Simulation summary

Formula	Symmetry	System	Theory	Result	experimental value
orthorhombic ordered HgS0.25Te0.5Se0.25	Pmm2	-	DFT (r2SCAN)	mass density 7.668 g/cm^3; mean distance to the closest neighbouring atom 2.684 Å; lattice parameter a 4.482 Å; b-axis lattice constant 8.977 Å; c 6.289 Å; avg. NN distance at the Hg site (4 neighbors) 2.742 Å	-
rhombohedral ordered Ga0.75Al0.25As	R3m	-	DFT (PBEsol)	mass density 4.884 g/cm^3; mean distance to the closest neighbouring atom 2.453 Å; lattice parameter a 4.009 Å; c 39.27 Å; avg. NN distance at the As site (4 neighbors) 2.455 Å	-
rock-salt zinc(II) selenide	-	-	DFT (r2SCAN)	mass density 6.376 g/cm^3; mean distance to the closest neighbouring atom 2.659 Å; lattice parameter a 5.318 Å; avg. NN distance at the Se site (6 neighbors) 2.659 Å	ZnSe (zincblende, F-43m): density = 5.27 g/cm³
AlBAs2	C2/m	-	rev-vdW-DF2	mass density 4.408 g/cm^3; mean distance to the closest neighbouring atom 2.119 Å; lattice parameter a 25.22 Å; b-axis lattice constant 3.569 Å; c 6.360 Å; β angle of the conventional unit cell 98.92 degrees	-
tetragonal SnCuIn	I4/mmm	-	DFT (PBE)	mass density 7.479 g/cm^3; mean distance to the closest neighbouring atom 2.845 Å; lattice parameter a 4.543 Å; c 12.78 Å; avg. NN distance at the In site (9 neighbors) 3.022 Å	-
tetragonal TiSi5N8	I-4	-	DFT (PBEsol)	mass density 3.533 g/cm^3; mean distance to the closest neighbouring atom 1.754 Å; lattice parameter a 6.565 Å; c 6.552 Å; avg. NN distance at the Ti site (4 neighbors) 1.881 Å	-
orthorhombic IrRu11	Pmm2	-	DFT (PBE)	mass density 13.06 g/cm^3; mean distance to the closest neighbouring atom 2.654 Å; lattice parameter a 2.721 Å; b-axis lattice constant 12.90 Å; c 4.721 Å; avg. NN distance at the Ir site (12 neighbors) 2.703 Å	-
NdS	Fm-3m	-2.4% uniaxial strain along [001]	DFT (PBE)	mass density 6.173 g/cm^3; mean distance to the closest neighbouring atom 2.822 Å; minimum first-shell distance around Nd 2.822 Å; maximum distance from Nd to its first-shell neighbors 2.899 Å; mean ε_trans 0.245 %	unstrained NdS (Fm-3m): density = 6.23 g/cm³ (x-ray)